According to rev-vdW-DF2, Sc4Sb3Se [Cmmm] has a density of states within about 0.2 eV of the Fermi energy of 0.332 states/eV per atom.